RPBE//r²SCAN+rVV10 predicts that the removal of one surface atom as TaF2(g) on F/c-TaN(100) (cubic phase) with 20.8 F atoms nm⁻² adsorbed on the originally clean surface (0.77 nm² cell) (remark: not checked against measurements; a rebuilt layer, which a real surface needn't reach; an upper bound; r2SCAN+rVV10's magnetism here may be an artefact; the slab may be too thin; the starting surface has a lower form) has an E_rem, lowest value among the sites found, any ligands sourced from the surface of 4.37 eV.
r²SCAN+rVV10 predicts that the removal of one surface atom as AgO(g) on silver (111) surface, bare before adsorption, with 13.9 × 10¹⁴ O atoms/cm² adsorbed (0.86 nm² cell) (remark: not checked against measurements; a rebuilt layer, which a real surface needn't reach; an upper bound) has an E_rem, lowest value among the sites found, any ligands sourced from the surface of 4.96 eV.
HSE06//r²SCAN+rVV10 gives the removal of one surface atom as Si(g) on initially clean, unterminated 4H-SiC(11-20) after adsorbing 14.9 nm⁻² of O (1.07 nm² cell) (remark: not checked against measurements; a lower structure may exist; a rebuilt layer, which a real surface needn't reach; an upper bound) an E_rem, lowest value among the sites found, any ligands sourced from the surface of 7.08 eV.
rev-vdW-DF2//r²SCAN+rVV10 gives the removal of one surface atom as SiF3(g) on H-terminated Si(111) (one H per top Si atom) with 5.2 HF per nm² adsorbed (1.15 nm² cell) (remark: not checked against measurements; a rebuilt layer, which a real surface needn't reach; an upper bound) an E_rem, lowest value among the sites found, any ligands sourced from the surface of 2.91 eV.
rev-vdW-DF2//r²SCAN+rVV10 predicts that the removal of one surface atom as TiF4(g) on fluorinated anatase TiO2(001), with 4.7 terminal F per nm², after replacing 0.8 O per nm² by 2 F each (1.28 nm² cell) (remark: not checked against measurements; a rebuilt layer, which a real surface needn't reach; an upper bound) has an E_rem, lowest value among the sites found, any ligands sourced from the surface of 4.39 eV.
HSE06//r²SCAN+rVV10 predicts that the removal of one surface atom as NH3(g) on (0001) face of β-Si3N4 (6.0 OH + 6.0 NH per nm²) after adsorption of 1.3 HF per nm² (1.50 nm² cell) (remark: not checked against measurements; a rebuilt layer, which a real surface needn't reach; an upper bound; the starting surface has a lower form) has an E_rem, lowest value among the sites found, any ligands sourced from the surface of 0.55 eV.
r²SCAN+rVV10 gives the removal of one surface atom as GeI2(g) on originally adsorbate-free Ge(100) with buckled dimer rows in p(2×2) order, with 9.4 I nm⁻² added by adsorption (1.28 nm² cell) (remark: not checked against measurements; a rebuilt layer, which a real surface needn't reach; an upper bound) an E_rem, lowest value among the sites found, any ligands sourced from the surface of 1.41 eV.
rev-vdW-DF2//r²SCAN+rVV10 predicts that the removal of one surface atom as RuCl4(g) on ruthenium (10-10) surface, bare before adsorption, with 17.4 × 10¹⁴ Cl atoms/cm² adsorbed (0.92 nm² cell) (remark: not checked against measurements; a rebuilt layer, which a real surface needn't reach; an upper bound; its electronic state is in doubt) has an E_rem, lowest value among the sites found, any ligands sourced from the surface of 0.56 eV.